* MoO2Cl2* → MoOCl2* + O* on Mo(110) already carrying 8.0 × 10¹⁴ Cl adatoms/cm², simulation cell of 1.12 nm² in the surface plane: rev-vdW-DF2 (remark: this method missed its lab check on clean surfaces' barriers; the layer rearranges into a higher form than its reference, and a lower one may exist; the saddle has no imaginary mode on a rigid slab) Ea from the adsorbed reactant 0.78 eV
* reaction Ru(cymene)* → Ru* + cymene* on Ru(10-15), cymene: p-cymene: optB88-vdW//rev-vdW-DF2 (remark: the same calculation in rev-vdW-DF2 missed its lab check; DFT didn't follow the whole path; an earlier saddle may be higher) Ea from the adsorbed reactant 1.17 eV
* SiH3SiH2SiH2* → SiH2SiH2* + SiH3* on the Si-terminated TiSi(210) surface (b < c < a): optB88-vdW//rev-vdW-DF2 (remark: the same calculation in rev-vdW-DF2 missed its lab check; an adsorbate has partly split) Ea from the adsorbed reactant 0.53 eV
* elementary step Co(CH2CHCH2)* → Co* + CH2CHCH2* on the Si-terminated CoSi2(111) slab: RPBE//rev-vdW-DF2 Ea from the adsorbed reactant 0.90 eV
* Al(CH3)3Cl* → Al(CH3)3* + Cl* on W(110): rev-vdW-DF2 (remark: this method missed its lab check; a bond is so stretched that an adsorbate may be little more than its pieces; the barrier may be far too high, as the path may not begin at the reactant's lowest pose; further bonds break past the saddle) Ea from the adsorbed reactant 1.44 eV
* the reaction CCHCO* → CHC* + CO* on Rh(211): RPBE//rev-vdW-DF2 Ea from the adsorbed reactant 0.37 eV
* scission of surface-bound CCHCHCCHC into surface-bound CCHCHC and CHC on Co(0001): RPBE//rev-vdW-DF2 (remark: the saddle has no imaginary mode on a rigid slab; the barrier may be too low, as DFT didn't follow the whole path) Ea from the adsorbed reactant 1.02 eV
* the reaction PF2* → PF* + F* on Ni/Si-terminated NiSi(010) (axes b < a < c): optB88-vdW//rev-vdW-DF2 (remark: the same calculation in rev-vdW-DF2 missed its lab check) Ea from the adsorbed reactant 0.19 eV
* reaction Cu(acac)2* → Cu(CH3C(O)CHC(CH2)O)(acac)* + H* on Al-terminated θ-CuAl2(001) precovered with 1.1 acac per nm², 1.83 nm² cell, acac: acetylacetonate: rev-vdW-DF2 (remark: this method missed its lab check on clean surfaces' barriers; it may split as it lands) Ea from the adsorbed reactant 0.90 eV
* the reaction Ti(NH)F* → TiF* + NH* on N/Ti-terminated TiN(100): rev-vdW-DF2 (remark: this method missed its lab check) Ea from the adsorbed reactant 2.80 eV
* the reaction Ni(CH3C(CH2)CH3)Cl* → NiCl* + CH3C(CH2)CH3* on Al/Ni-terminated NiAl(110): rev-vdW-DF2 (remark: this method missed its lab check; only an estimate, as no saddle converged) Ea from the adsorbed reactant 1.36 eV
* CH3CHCH2* → CH3CHCH* + H* on the Mo/N-terminated β-Mo2N(001) surface: optB88-vdW//rev-vdW-DF2 (remark: the same calculation in rev-vdW-DF2 missed its lab check) Ea from the adsorbed reactant 0.52 eV, Ea,app (from the gas-phase reactant) -0.88 eV